Calculated properties

Compound & Space group & Case & Functional & Remark & Result \\
\hline
α-cristobalite SiO2(101) with 4.9 single silanols per nm² & - & band of the O-H stretch of hydrogen-bonded OH bonded to Si (one mode per cell) at the reacting site before the step Hf-O-H* + SiH3(NiPr2) → Hf-O-SiH3* + HNiPr2 (earlier: HfCl4 binds at O-H and loses Cl as HCl, then H2O replaces the grafted group's Cl with OH, releasing HCl (three times)), 1.6 nm² cell & rev-vdW-DF2 & - & average length of the stretching bonds 0.994 angstrom \\
wurtzite AlN co-doped with Mg (8.33% of cation sites) and Ti (8.33% of cation sites) & - & (0001) layer biaxially strained by +3%, one quasi-random Al40Mg4Ti4N48 structure, one polar domain & DFT (r2SCAN) & not checked against measurements & e33 piezoelectric coefficient 2.61 C m⁻²; e31 piezoelectric coefficient -0.41 C m⁻²; e15 piezoelectric coefficient -0.06 C m⁻²; e31,eff of a substrate-clamped thin film -1.71 C m⁻² \\
a-Al2O3 (7.2 OH/nm²) & - & Mo(CO)6 adsorbed on a full inhibitor layer of benzenethiol (bound by PhSH + OH* → C6H5S* + H2O; 2.7 per nm²), less one molecule per cell,, 1.11 nm² of surface per supercell & transition-state theory on optB88-vdW//r2SCAN+rVV10 & not checked against measurements; a better pose may have been missed; one patch of a glass that a learned potential made; the slab has a lower form; with estimated vibrations & Arrhenius activation energy E_a,des for desorption of the intact molecule, T = 250 °C 0.78 eV; log10 of the molecular desorption rate constant in s⁻¹ at 150 °C 8.3; log10 of the molecular desorption rate constant in s⁻¹ at 250 °C 10.1; log10 of the molecular desorption rate constant in s⁻¹ at 350 °C 11.3 \\
polar orthorhombic (Pca21) Hf0.5Zr0.5O2 with Lu on 12.5% of the cation sites and Ta on 12.5% of the cation sites & - & stress-free, one quasi-random Hf12Zr12Lu4Ta4O64 cell, single domain, axis 1 the long one and 3 along the polarization as counted from fluorite & DFT-PBEsol & not checked against measurements & second-order elastic constant C11 357 GPa; second-order elastic constant C22 375 GPa; second-order elastic constant C33 361 GPa; second-order elastic constant C23 125 GPa; second-order elastic constant C13 109 GPa; second-order elastic constant C12 141 GPa \\
monoclinic ZrO2 & P21/c & Ta on Zr's site & DD-RSH-CAM & spin-orbit coupling matters here, and is left out; less sure for a partly filled d or f shell; a lower state may be missing; this method missed its lab check & transition level ε(0/+) measured from the VBM 5.24 eV; donor ionization energy (0/+) 1.05 eV; acceptor ionization energy (-/0) 5.96 eV; transition level ε(-/0) measured down from the CBM 0.33 eV \\
wurtzite AlN & P63mc & P on N's site, with the pure elements as reservoirs & rev-vdW-DF2 with HSE06 band edges & not checked against measurements & formation energy with the Fermi level at midgap 4.54 eV; equilibrium charge state for a mid-gap Fermi level 0.00 e \\
Si(100) (2×1) reconstructed surface with every dimer atom capped by one H & - & reaction BuPO3H2 → O2P(OH)Bu* + H* (by O-H scission, opening one of the surface's Si-Si bonds; BuPO3H2 = butylphosphonic acid), 1.18 nm² of surface per supercell & rev-vdW-DF2//r2SCAN+rVV10 & not checked against measurements & reaction energy to the adsorbed products, relative to the separated reactants -1.05 eV \\
one S atom on free-standing monolayer h-BN with a divacancy & - & - & HSE06-D3(BJ) on r2SCAN+rVV10 geometries & r2SCAN+rVV10 missed the one such barrier measured; bonds of the sheet break open; the top is no saddle, but the path's highest minimum; partly strain, at r2SCAN+rVV10's lattice constant & transition-state energy for permeation relative to the free atom -6.88 eV; energy relative to an adatom on the pristine sheet (at the transition state for passing through) -6.11 eV \\
bare TiN(100) surface & - & reaction RuCp2 → C10H9Ru* + H* (by C-H scission, on the surface's metal atoms; RuCp2 = bis(cyclopentadienyl)ruthenium) at a full inhibitor layer of butanal (bound by butanal → C4H7O* + ½ H2; 5.6 per nm²), in-plane cell area 1.78 nm², pressure of the gas 10 Pa & transition-state theory on r2SCAN+rVV10 & not checked against measurements; from a constrained structure, not a true saddle; the final products' energy is unknown; with estimated vibrations & log10 of the net turnover frequency in s⁻¹ at 150 °C, neglecting competing reactions -59.5; log10 of the net turnover frequency in s⁻¹ at 250 °C, neglecting competing reactions -48.1; log10 of the net turnover frequency in s⁻¹ at 350 °C, neglecting competing reactions -40.3 \\
bare monoclinic WO3(001) & - & - & r2SCAN on r2SCAN+rVV10 geometries & - & electronic contribution to the out-of-plane dielectric constant at a thin slab's midplane 4.3 \\
normal spinel MgAl2O4 & - & La at the Mg position & DFT (r2SCAN) & this charge state isn't settled & d_NN(La–O) at q = 0 2.20 angstrom; off-centre displacement of the La atom at charge 0 0.01 angstrom \\
amorphous 2:1:3 indium-gallium-zinc oxide & - & O atom (bonded to 1 In, 1 Ga and 2 Zn; 3.05 Å from the defect) at interstitial H (charge -1; as a hydroxyl; nearest metals Zn at 2.4 Å, Zn at 2.5 Å, In at 2.6 Å, In at 2.6 Å and In at 2.7 Å) & DFT (r2SCAN) & not checked against measurements; a learned potential made the glass; metals trap two of the electrons, and in HSE06 such forms are almost never as stable as charge +1; includes a lasting rearrangement of the glass; without the cell's charged background, about 0.2 eV higher per unit of positive charge; with the core hole its sign may differ & initial-state ΔBE(O 1s) vs. the O mean in the defect-free film 0.59 eV; defect-induced initial-state shift in the O 1s binding energy of the same atom -0.13 eV \\
a free-standing (111) film of 3 cation layers cut from monoclinic (P21/c) Hf0.5Zr0.5O2 & - & Hf and Zr in alternate planes, with 4 H2O taken up on each face per 49 Å² cell & r2SCAN+rVV10 & not checked against measurements; sensitive to the arrangement of H & mean M–(μ_3-O) bond distance on the face with the lower vacuum energy level 2.10 angstrom; mean Bader partial charge of O with cation coordination number 3 at the lower-vacuum-level termination -1.31 e; mean M–(μ_4-O) bond distance on the face with the lower vacuum energy level 2.18 angstrom; mean Bader partial charge of O with cation coordination number 4 at the lower-vacuum-level termination -1.35 e; average bond length of 1-fold cation-coordinated OH at the termination with the lower vacuum level 2.13 angstrom; mean Bader charge on OH coordinated to 1 cation on the lower-vacuum-level side -0.70 e \\
the reaction cyclo[CH(SiCl2)CHCHCHCH]* → cyclo[CH(SiCl)CHCHCHCH]* + Cl* on Sc/Si-terminated ScSi(010) (axes c < a < b) & - & - & harmonic transition-state theory on r2SCAN+rVV10//rev-vdW-DF2 & the same calculation in rev-vdW-DF2 missed its lab check on barriers; the program warned about an electronic state; the saddle is mainly another motion than the bond's breaking; further bonds break past the saddle & log10(k_1/s⁻¹), forward step, T = 200 °C 7.4; log10(k_1/s⁻¹), forward step, T = 300 °C 8.3; log10(k_1/s⁻¹), forward step, T = 400 °C 8.9; log10(k_rev/s⁻¹) at 300 °C, per site at unit coverages 9.9 \\
TiSi2 & Fddd & Cl at the Si position, a < b < c & RPBE + defect scattering theory & not checked against measurements & isotropic average of the dilute-limit defect resistivity per at.% 10.1 μΩ cm per at.% \\
cubic Y2O3 & Ia-3 & Ge on Y's site, charge -1, on the Y site with 6 O at 2.28 Å, atom: O with 3 Y at 2.15 to 2.26 Å, 2.9 Å from the defect & HSE06 ΔSCF on r2SCAN geometries & such values missed their lab check & O 1s core-level shift relative to the perfect crystal -1.09 eV \\